First-principles data

TiO₂ (space group P3₁21), uniaxial strain ∥ [112̄0]: +1%, transverse dimensions constant | mBJ (remark: doubtful) | orientationally averaged effective hole mass (harmonic average) 2.323 m0 [measured: unstrained TiO2 (anatase, I41/amd): hole mass = 0.8 m_e]